DFT results

AlI₃(ads) → AlI₂(ads) + I(ads) on the Mo(111) surface
functional: rev-vdW-DF2
remark: it probably has a faster way to split
d(Al–I) at the transition state for the bond being cleaved: 3.67 angstrom
modulus of the imaginary harmonic frequency of the transition structure on a rigid slab: 30 cm-1
net QTAIM charge on the adsorbate in the transition state: -0.49 e
zero-point energy correction to the forward activation energy: 0.00 eV

AlCl₃I(ads) → AlCl₃(ads) + I(ads) on Al-terminated Al₃Ta(110)
functional: rev-vdW-DF2
d(Al–I) at the transition state for the bond being cleaved: 2.73 angstrom
modulus of the imaginary harmonic frequency of the transition structure on a rigid slab: 74 cm-1
net QTAIM charge on the adsorbate in the transition state: -1.14 e
zero-point energy correction to the forward activation energy: -0.02 eV

dissociation of adsorbed AlI into adsorbed Al and I on Cu(111)
functional: rev-vdW-DF2
remark: an earlier saddle may be higher
d(Al–I) at the transition state for the bond being cleaved: 3.56 angstrom
modulus of the imaginary harmonic frequency of the transition structure on a rigid slab: 12 cm-1
net QTAIM charge on the adsorbate in the transition state: 0.48 e
zero-point energy correction to the forward activation energy: -0.02 eV

reaction AlCpI* → Al(Cp)* + I* on Al/Sc-terminated Al3Sc(111)
functional: rev-vdW-DF2
d(Al–I) at the transition state for the bond being cleaved: 3.31 angstrom
modulus of the imaginary harmonic frequency of the transition structure on a rigid slab: 39 cm-1
zero-point energy correction to the forward activation energy: -0.03 eV

formation of Al(N(CH₃)₂)2* and I* from Al(N(CH₃)₂)2I* on the Al-terminated (001) facet of θ-phase CuAl₂
functional: rev-vdW-DF2
d(Al–I) at the transition state for the bond being cleaved: 3.21 angstrom
modulus of the imaginary harmonic frequency of the transition structure on a rigid slab: 18 cm-1
zero-point energy correction to the forward activation energy: -0.02 eV

surface reaction AlFI_ads → AlF_ads + I_ads on NiAl(110), Al/Ni termination
functional: rev-vdW-DF2
d(Al–I) at the transition state for the bond being cleaved: 2.88 angstrom
modulus of the imaginary harmonic frequency of the transition structure on a rigid slab: 24 cm-1
net QTAIM charge on the adsorbate in the transition state: 0.32 e
zero-point energy correction to the forward activation energy: -0.01 eV

dissociation of adsorbed AlCl2I into adsorbed AlCl2 and I on the Al/Ir-terminated IrAl(110) surface
functional: rev-vdW-DF2
d(Al–I) at the transition state for the bond being cleaved: 3.17 angstrom
modulus of the imaginary harmonic frequency of the transition structure on a rigid slab: 1 cm-1
net QTAIM charge on the adsorbate in the transition state: 0.28 e
zero-point energy correction to the forward activation energy: 0.00 eV

surface reaction Al(Me-amd)I(ads) → Al(Me-amd)(ads) + I(ads) on RhAl(110) with mixed Al/Rh termination, Me-amd: N,N'-dimethylacetamidinate
functional: rev-vdW-DF2
d(Al–I) at the transition state for the bond being cleaved: 3.03 angstrom
modulus of the imaginary harmonic frequency of the transition structure on a rigid slab: 20 cm-1
net QTAIM charge on the adsorbate in the transition state: 0.68 e
zero-point energy correction to the forward activation energy: -0.01 eV